Computed values

Crystal	Case	Functional	Remark	Shift of the vacuum level from the unmodified surface, relative to the potential deep in the slab [eV]
clean (100) surface of MgO following HBr adsorption to a coverage of 11.4 molecules/nm²	surface unit cell of 1.41 nm²	RPBE//r²SCAN+rVV10	a rebuilt layer, which a real surface needn't reach	2.45
initially pristine (10-10) surface of β-Si3N4 in which 4.5 nitrogen atoms per nm² have each been exchanged for 3 F	surface unit cell of 1.32 nm²	HSE06//r²SCAN+rVV10	a rebuilt layer, which a real surface needn't reach	0.84
originally adsorbate-free diamond(100) with rows of non-buckled dimers in 2×1 order, with 7.9 F nm⁻² added by adsorption	surface unit cell of 1.01 nm²	rev-vdW-DF2//r²SCAN+rVV10	r2SCAN+rVV10 missed its lab check on level shifts; r2SCAN+rVV10's magnetism here may be an artefact	0.87
originally adsorbate-free Ge(100) with buckled dimer rows in p(2×2) order, with 0.8 HCl nm⁻² added by adsorption	surface unit cell of 1.28 nm²	rev-vdW-DF2//r²SCAN+rVV10	r2SCAN+rVV10 missed its lab check on level shifts	0.31
originally adsorbate-free Si(100) with buckled dimer rows in p(2×2) order, with 5.1 HBr nm⁻² added by adsorption	surface unit cell of 1.18 nm²	HSE06//r²SCAN+rVV10	a rebuilt layer, which a real surface needn't reach; r2SCAN+rVV10 missed its lab check on level shifts	0.38
initially clean, siloxane-terminated α-quartz SiO2(0001) surface after adsorption of 3.5 HCl molecules per nm²	surface unit cell of 1.44 nm²	HSE06//r²SCAN+rVV10	a rebuilt layer, which a real surface needn't reach	-0.51
initially bare amorphous InGaZnO4, after adsorbing 7.7 HCl per nm²	1.16 nm² cell	HSE06//r²SCAN+rVV10	a rebuilt layer, which a real surface needn't reach; one patch of a glass that a learned potential made	0.04
pristine monoclinic ZrO2(-111) slab after adding 3.0 HCl per nm² as adsorbate	surface unit cell of 1.33 nm²	r²SCAN+rVV10	-	0.54
hydroxylated wurtzite ZnO(0001) with 5.6 nm⁻² bridging OH, dosed to an adsorbed HCl coverage of 0.9 nm⁻²	surface unit cell of 1.08 nm²	rev-vdW-DF2//r²SCAN+rVV10	a rebuilt layer, which a real surface needn't reach; the polar slab has an unscreened field	1.23
HfO2 (amorphous, initially bare) after 2-for-1 substitution of Cl for O at 2.5 O sites per square nanometer	surface unit cell of 1.20 nm²	r²SCAN+rVV10	a rebuilt layer, which a real surface needn't reach; one patch of a glass that a learned potential made	0.79
initially bare Si0.5Ge0.5(100), with buckled dimers (p(2×2)), after adsorbing 8.2 Br per nm²	surface unit cell of 1.23 nm²	RPBE//r²SCAN+rVV10	a rebuilt layer, which a real surface needn't reach; one random arrangement of the alloy; r2SCAN+rVV10 missed its lab check on level shifts	0.74
restructured clean β-Ga2O3(010) after a surface hydrogen uptake of 20.4 atoms nm⁻²	surface unit cell of 1.37 nm²	HSE06//r²SCAN+rVV10	a rebuilt layer, which a real surface needn't reach	-1.38
4H-SiC(0001), with one H on each top Si atom, after adsorbing 6.1 O per nm²	surface unit cell of 0.98 nm²	HSE06//r²SCAN+rVV10	a rebuilt layer, which a real surface needn't reach; on the hexagonally stacked one of this polytype's two terraces; r2SCAN+rVV10 missed its lab check on level shifts; this coverage is unstable against its neighbours, or a lower structure was missed	-2.07
TiO2(110) (rutile, initially clean) + 0.9 HF(ads) per nm²	surface unit cell of 1.15 nm²	HSE06//r²SCAN+rVV10	sensitive to the slab's thickness	0.02
rearranged OH-terminated amorphous Al2O3 after adsorption of 7.2 HCl/nm²	surface unit cell of 1.11 nm²	r²SCAN+rVV10	a rebuilt layer, which a real surface needn't reach; one patch of a glass that a learned potential made	1.81
hydroxylated rutile SnO2(110), with 4.7 terminal OH and 4.7 bridging OH per nm², after replacing 0.8 OH per nm² by F	1.29 nm² cell	RPBE//r²SCAN+rVV10	sensitive to the slab's thickness	0.16
clean (110) surface of InP following HBr adsorption to a coverage of 0.7 molecules/nm²	surface unit cell of 1.47 nm²	RPBE//r²SCAN+rVV10	r2SCAN+rVV10 missed its lab check on level shifts	0.29
surface obtained from clean α-MoO3(010) by exchanging 10.8 O/nm² for 2 F apiece	surface unit cell of 1.29 nm²	HSE06//r²SCAN+rVV10	a rebuilt layer, which a real surface needn't reach; the slab may be too thin	-1.45
bixbyite-type Y2O3(111) with 9.3 HCl per nm² adsorbed on the clean surface	surface unit cell of 1.94 nm²	rev-vdW-DF2//r²SCAN+rVV10	a rebuilt layer, which a real surface needn't reach	1.76
initially bare GaN(10-10), after replacing 3.0 N per nm² by 3 Cl each	surface unit cell of 0.99 nm²	HSE06//r²SCAN+rVV10	a rebuilt layer, which a real surface needn't reach	1.17
initially bare bixbyite In2O3(111), after adsorbing 1.7 HBr per nm²	1.78 nm² cell	HSE06//r²SCAN+rVV10	-	0.00